Calculated properties

Within binary-encounter-Bethe (BEB) theory on Hartree-Fock orbitals with an ωB97M-V threshold, gaseous Te(vinyl) (name: vinyltellurium) (remark: not checked against measurements) is found to have a total electron ionization (EI) cross-section maximum of 10.1 Å² and an electron energy at the peak of the ionisation cross section of 59 eV.

Within binary-encounter-Bethe (BEB) theory on Hartree-Fock orbitals with an ωB97M-V threshold, gaseous ICl (name: iodine monochloride) (remark: not checked against measurements) is found to have a total electron ionization (EI) cross-section maximum of 8.41 Å² and an electron energy at the peak of the ionisation cross section of 60 eV.

gaseous Mg(NMe2) (name: (dimethylamido)magnesium) was studied in binary-encounter-Bethe (BEB) theory on Hartree-Fock orbitals with an ωB97M-V threshold (remark: not checked against measurements), where its total electron ionization (EI) cross-section maximum equals 11.6 Å² and its electron energy at the peak of the ionisation cross section equals 63 eV.

gaseous TaCl2Br2 (name: dibromodichlorotantalum) was studied in binary-encounter-Bethe (BEB) theory on Hartree-Fock orbitals with an ωB97M-V threshold (remark: not checked against measurements; Hartree-Fock's electronic state may differ from DFT's), where its total electron ionization (EI) cross-section maximum equals 17.3 Å² and its electron energy at the peak of the ionisation cross section equals 68 eV.

Within binary-encounter-Bethe (BEB) theory on Hartree-Fock orbitals with an ωB97M-V threshold, gaseous Hf(MeCp)2 (name: bis(methylcyclopentadienyl)hafnium) (remark: not checked against measurements; Hartree-Fock's electronic state may differ from DFT's; a ground state's spin is unsure) is found to have a total electron ionization (EI) cross-section maximum of 32.6 Å² and an electron energy at the peak of the ionisation cross section of 69 eV.

Within binary-encounter-Bethe (BEB) theory on Hartree-Fock orbitals with an ωB97M-V threshold, gaseous ZrF2(OH) (name: difluoro(hydroxo)zirconium) (remark: not checked against measurements; Hartree-Fock's electronic state may differ from DFT's) is found to have a total electron ionization (EI) cross-section maximum of 7.54 Å² and an electron energy at the peak of the ionisation cross section of 100 eV.

gaseous Al(OAc)3 (name: tris(acetato)aluminium) was studied in binary-encounter-Bethe (BEB) theory on Hartree-Fock orbitals with an ωB97M-V threshold (remark: not checked against measurements), where its total electron ionization (EI) cross-section maximum equals 21.9 Å² and its electron energy at the peak of the ionisation cross section equals 92 eV.

gaseous RhMeCl (name: chloro(methyl)rhodium) was studied in binary-encounter-Bethe (BEB) theory on Hartree-Fock orbitals with an ωB97M-V threshold (remark: not checked against measurements; Hartree-Fock's electronic state may differ from DFT's), where its total electron ionization (EI) cross-section maximum equals 12.0 Å² and its electron energy at the peak of the ionisation cross section equals 74 eV.